Calculated properties

DFT-HSE06 predicts that substitutional Y on the Si site in 3C-silicon carbide (space group F-43m, No. 216) (defect charge of -1) (remark: from a small supercell, whose images affect the defect strongly) has an Y self-force constant (same in all directions) of 22.4 eV/Å². DFT-PBEsol gives substitutional Y on the B site in zinc-blende boron phosphide (neutral, Y relaxed off-center) (remark: from a small supercell, whose images affect the defect strongly) a smallest eigenvalue of the on-site force-constant matrix of Y of 9.7 eV/Å², an on-site force constant of Y along the intermediate principal axis of 24.2 eV/Å² and an on-site spring constant k<sub>max</sub> of yttrium in the direction of greatest stiffness of 24.2 eV/Å².